Computed values

Nb₄NiP [P4/mcc, #124], (101) facet, 7.7 Å thick
functional: HSE06 hybrid DFT
computed energy band gap: 0.00 eV

Ti8PdSi2Sb4 [C2], neutral Ar interstitial, 30-atom cell
functional: rMS-RPBEl
density of states N(E) averaged over approximately EF ± 0.4 eV: 0.771 states/eV per atom

Ga₂SiTe [I4̄2d, #122], substitutional As on the Si site (As_Si), substitution level 1/8
functional: HSE06 hybrid DFT
computed widest band gap in the vicinity of the Fermi level: 1.248 eV
computed occupied-unoccupied gap: 0.000 eV

Ti₄TaRu₃Al₂ [P4mm, #99], (110) facet, 4.3 Å thick
functional: r2SCAN meta-GGA
E_vac − EF: 4.29 eV